Computed values

* rutile (titanium(IV) oxide), Re on the Ti site (Re_{Ti}), charge 0, spin 3/2, about D2h symmetry, nucleus: Ti with 6 O at 1.92 to 2.00 Å, 2.99 Å from the atom with the most spin, mean of 2 alike: DFT-HSE06 (remark: hardly checked against measurements for such a metal; much of the isotropic part may be the PAW potential's error; the orbital term is left out, and may be large) isotropic ⁴⁷Ti hyperfine coupling a -2.24 MHz